First-principles data

Vanadium (V, which isn't a vacancy) on Ga's site in zinc-blende GaAs (F-43m) (charge -1, spin 3/2, about C3v symmetry, nucleus: As with 3 Ga at 2.42 to 2.44 Å and 1 V at 2.51 Å, 2.51 Å from the atom with the most spin, mean of 3 alike) was studied in hybrid DFT (HSE06) (remark: the isotropic part lacks core polarization; in a test radical the isotropic part was over 25% off the all-electron value), where its Fermi contact hyperfine constant of ⁷⁵As equals -45.4 MHz and its b(⁷⁵As) (anisotropic hf term, A∥ = a + 2b) equals -2.74 MHz.